First-principles data

scheelite-type NaO4I (I41/a), (001) surface, 5.9 Å film | PBEsol | surface energy: 0.2 J m⁻²
orthorhombic CuTaS₃ (Pnma), (001) surface plane, 11.7 Å slab | AM05 (remark: doubtful: it includes the strain energy of another functional's geometry) | surface energy: 0.1 J m⁻²
anatase TiO₂, (110) surface plane, 4.0 Å slab | PBEsol | surface energy: 1.6 J m⁻²; vs lab value: TiO2 (anatase, I41/amd): mean surface energy 0.7 J/m²
orthorhombic WMoGe₂Si₂ (Amm2), (010) surface plane, 7.0 Å slab | PET-OMat-S (machine-learned potential) | surface energy: 1.7 J m⁻²
trigonal CdGeN₂ (P3m1), (112̄0) surface plane, 8.2 Å slab | PET-OMAD-S (machine-learned potential) | surface energy: 0.7 J m⁻²
D019 Ti3Ga (P63/mmc), (0001) surface, 6.9 Å film | LDA (remark: doubtful: it includes the strain energy of another functional's geometry) | surface energy: 2.3 J m⁻²
orthorhombic HfGeO₄ (Cmmm), (100) surface plane, 13.0 Å slab | PBE (remark: doubtful: it includes the strain energy of another functional's geometry) | surface energy: 0.8 J m⁻²
L11 PtAg (R-3m), (10-10) surface, 5.7 Å film | EAM (force field) | surface energy: 1.8 J m⁻²
FeCu4Al5 (P4/mmm), (101) surface, 8.6 Å film | LDA (remark: doubtful: it includes the strain energy of another functional's geometry) | surface energy: 1.9 J m⁻²
orthorhombic CoNiGeSi (Pmc2₁), (010) surface plane, 5.8 Å slab | PBEsol | surface energy: 2.3 J m⁻²
MoTi (Pm-3m), (110) surface, 4.4 Å film | PET-OMat-S (machine-learned potential) | surface energy: 2.0 J m⁻²
trigonal PtAu₂Cu₉ (P3̄m1), (0001) surface plane, 19.2 Å slab | EAM (force field) | surface energy: 1.3 J m⁻²
zinc-blende HfC (F-43m), (110) surface, 8.9 Å film | LDA (remark: doubtful: it includes the strain energy of another functional's geometry) | surface energy: 2.3 J m⁻²; vs lab value: HfC (phase not stated): mean surface energy 1.825 J/m² (1773 K, multiphase equilibrium)
hübnerite (MnWO₄), (001) surface plane, 5.0 Å slab | PBE+U (remark: doubtful: it includes the strain energy of another functional's geometry) | surface energy: 0.8 J m⁻²
pyrite-type PdSe₂, (100) surface plane, 6.3 Å slab | SevenNet-0 (machine-learned potential) | surface energy: 0.0 J m⁻²
orthorhombic CsCNS (Pnma), (100) surface plane, 4.0 Å slab | rev-vdW-DF2 (remark: doubtful: it includes the strain energy of another functional's geometry) | surface energy: 0.2 J m⁻²
delta-WN, (112̄0) surface plane, 8.6 Å slab | MACE-MPA-0 (machine-learned potential) | surface energy: 2.2 J m⁻²
hexagonal ZrN (P6₃/mmc), (101̄0) surface plane, 8.3 Å slab | PET-OMAD-S (machine-learned potential) | surface energy: 1.7 J m⁻²
orthorhombic Mg₂SnS₃ (Immm), (010) surface plane, 8.2 Å slab | r2SCAN | surface energy: 0.3 J m⁻²
C11b WSi₂, (110) surface plane, 9.1 Å slab | PBEsol | surface energy: 2.5 J m⁻²
tetragonal LaAlTe₃ (I4̄m2), (100) surface plane, 8.8 Å slab | PET-MAD-S 1.6 (machine-learned potential) | surface energy: 0.4 J m⁻²
3R-CuInO₂, (112̄0) surface plane, 10.1 Å slab | SevenNet-0 (machine-learned potential) | surface energy: 0.7 J m⁻²
Ca3Ag3P2As (P-62m), (10-10) surface, 18.1 Å film | PET-MAD-S 1.6 (machine-learned potential) | surface energy: 1.0 J m⁻²
trigonal Cu₂Al₃ (P3̄m1), (101̄0) surface plane, 3.6 Å slab | LDA | surface energy: 1.8 J m⁻²
orthorhombic Mg₂SnO₄ (Pbam), (010) surface plane, 14.7 Å slab | revTPSS (remark: doubtful: it includes the strain energy of another functional's geometry) | surface energy: 1.1 J m⁻²
γ-TiCu (P4/nmm), (001) surface plane, 5.8 Å slab | r2SCAN | surface energy: 2.9 J m⁻²
tetragonal Nb₅Te₄ (I4/m), (001) surface plane, 3.6 Å slab | PBEsol | surface energy: 1.3 J m⁻²
orthorhombic Rb₂PdTe₂ (Immm), (100) surface plane, 7.9 Å slab | LDA | surface energy: 0.7 J m⁻²
CdSnSeTe (R3m), (11-20) surface, 8.5 Å film | PET-MAD-S 1.6 (machine-learned potential) | surface energy: 0.2 J m⁻²
tetragonal RuFe₂Ni (P4/mmm), (110) surface plane, 8.4 Å slab | r2SCAN (remark: doubtful: it includes the strain energy of another functional's geometry) | surface energy: 2.2 J m⁻²
InGa3P4 (Cm), (010) surface, 9.8 Å film | MACE-MPA-0 (machine-learned potential) | surface energy: 0.7 J m⁻²
trigonal InAuNiSn (P3m1), (112̄0) surface plane, 6.2 Å slab | PBEsol | surface energy: 1.0 J m⁻²